Simulation summary

compound	space group	system	functional	remark	result
amorphous In-Ga-Zn oxide (In:Ga:Zn = 3:2:1)	-	O atom (bonded to 3 In and 1 Ga at 2.05 to 2.20 Å), defect-free, quenched sample 7	HSE06 on r2SCAN geometries	such values missed their lab check; a learned potential made the glass	¹⁷O quadrupole coupling constant (C_Q) -2.04 MHz
copper (Cu)	Fm-3m	Mn_Cu-O_i pair, 108-site supercell, 1.85 Å apart, sharing 3 host neighbours, O beside 3 Cu	r2SCAN	-	V_rel(pair) − ΣV_rel(isolated defects) 1.8 Å³; maximum host-atom displacement 0.36 Å; partial charge on manganese from Bader analysis 0.89 e; shortest Mn-Cu interatomic distance 2.52 Å; Mn off-site displacement 0.06 Å; partial charge on oxygen from Bader analysis -1.09 e
gas-phase protolysis Ru(MeCp)2 + N2H4 → Ru(NH2NH)(MeCp) + MeCpH	-	MeCpH: 1-methylcyclopentadiene	PW6B95-D3(BJ)//ωB97X-D3(BJ)	the same calculation in ωB97M-V missed its lab check on transition metals' reaction enthalpies	enthalpy change from reactants to products at 298 K 235.2 kJ mol⁻¹
hydroxylated monoclinic HfO2(-111) with terminal and bridging OH densities of 2.3 and 2.3 nm⁻² respectively	-	band of the bend of OH bonded to two Hf (the lower in wavenumber of 2 such; one mode per cell) at the reacting site before the step OH* + MeSO3H → O3SMe* + H2O, 1.3 nm² cell	rev-vdW-DF2	such values missed their lab check in r2SCAN+rVV10	wave number (harmonic) 947 cm^-1
the reaction RhCl(CO)2* → RhCl(CO)* + CO* on Rh(211) precovered with 5.6 Al per nm²	-	1.07 nm² cell	harmonic transition-state theory on rev-vdW-DF2	this method missed its lab check on clean surfaces' barriers; a ligand is bound by another atom than usual; an adsorbed state may be short-lived; it may split as it lands; may be too fast, as any rise to the separated fragments isn't counted	lg(k_fwd/s⁻¹) at 200 °C 12.2; lg(k_fwd/s⁻¹) at 300 °C 12.3; lg(k_fwd/s⁻¹) at 400 °C 12.3
interstitial oxygen near the interface between amorphous SiO2 and amorphous InGaZnO4 in model 2	-	1.9 Å into the amorphous SiO2 from interface 2, bonded to 1 O at charge +1, bonded to 1 In + 1 Si at charge -2	HSE06	one site in one model; this method missed its lab check	Et − Ev (+1/0), a-InGaZnO4 1.40 eV; energy from the +1/0 transition level up to the amorphous InGaZnO4 CBM 1.23 eV; Et − Ev (+1/0), a-SiO2 2.23 eV; energy from the +1/0 transition level up to the amorphous SiO2 CBM 5.24 eV
MoCo2B4 (molybdenum cobalt boride)	Immm	(101) top surface, current along [010], single crystal with fully diffuse surfaces	r2SCAN + a Boltzmann size-effect model	not checked against measurements; its bulk resistivity comes from a calculation that missed its lab check	film resistivity ρ at t = 5 nm, T = 295 K 17.5 uOhm cm; film resistivity ρ at t = 10 nm, T = 295 K 13.4 uOhm cm; film resistivity ρ at t = 20 nm, T = 295 K 11.1 uOhm cm
Ni atom inserted into amorphous Ta2O5	-	charge +1, Fermi level at mid-gap, mean over cells' lowest sites	PBEsol on r2SCAN geometries	not checked against measurements; a learned potential made the glass	solution energy with respect to elemental bulk Ni 0.81 eV; formation energy with μ_Ni set to the energy of an isolated Ni atom -4.65 eV